We ran MACE-MPA-0 (machine-learned potential) on Sc2Sn [P4/nmm] and found that its average volume per atom is 24.0 Å3/atom.
When La2Sc2HfZrPt4 [C222] is calculated with HSE06, the compression modulus is 112 GPa.